First-principles data

| Crystal | Symmetry | Functional | Formation energy per atom [eV per atom] |
|---|---|---|---|
| CaCu₂P | I4̄m2 | rev-vdW-DF2 | -0.5 |